{"compound": "orthorhombic CsNaPd4P4", "space_group": "Amm2", "system": "(100) surface, another cut", "method": "r2SCAN", "surface energy γ [J/m^2]": 0.45}
{"compound": "NaF", "space_group": "Pm-3m", "system": "(221) surface", "method": "r2SCAN", "surface energy γ [J/m^2]": 0.54}
{"compound": "LiPd2Pb", "space_group": "Fm-3m", "system": "(110) surface", "method": "PBE", "surface energy γ [J/m^2]": 0.66}
{"compound": "AcPtSn", "space_group": "P63/mmc", "system": "(10-12) surface", "method": "r2SCAN+rVV10", "surface energy γ [J/m^2]": 0.98}
{"compound": "perovskite Sc3AlN", "system": "(110) surface", "method": "r2SCAN", "surface energy γ [J/m^2]": 1.93}
{"compound": "SrSn", "space_group": "Cmcm", "system": "(010) surface", "method": "r2SCAN", "surface energy γ [J/m^2]": 0.39}
{"compound": "triclinic Nd3AlTi3O12", "space_group": "P1", "system": "(111) surface", "method": "r2SCAN", "surface energy γ [J/m^2]": 1.27}
{"compound": "zinc-blende ZnPo", "system": "(100) surface", "method": "r2SCAN+rVV10", "surface energy γ [J/m^2]": 0.43}
{"compound": "cubic RhSbS", "space_group": "P2_13", "system": "(211) surface", "method": "r2SCAN+rVV10", "remark": "may be polar", "surface energy γ [J/m^2]": 1.63}
{"compound": "tetragonal Ti5SbTe2", "space_group": "I4/mcm", "system": "(111) surface", "method": "r2SCAN", "surface energy γ [J/m^2]": 0.85}
{"compound": "hexagonal scandium polonide", "space_group": "P6_3/mmc", "system": "(10-12) surface", "method": "r2SCAN+rVV10", "surface energy γ [J/m^2]": 0.77}
{"compound": "Ba3PtO", "space_group": "Pnma", "system": "(101) surface", "method": "r2SCAN+rVV10", "surface energy γ [J/m^2]": 0.59}
{"compound": "hexagonal PrNiHgH2", "space_group": "P6_3/mmc", "system": "(11-23) surface, no spin", "method": "r2SCAN", "surface energy γ [J/m^2]": 0.96}
{"compound": "delafossite AgCoO2", "space_group": "R-3m", "system": "(11-20) surface, no spin", "method": "r2SCAN+rVV10", "surface energy γ [J/m^2]": 1.95}
{"compound": "orthorhombic AcIr", "space_group": "Cmcm", "system": "(010) surface", "method": "PBE", "surface energy γ [J/m^2]": 0.60}
{"compound": "KAu3Sn3", "space_group": "Pmmn", "system": "(001) surface", "method": "r2SCAN", "surface energy γ [J/m^2]": 0.44}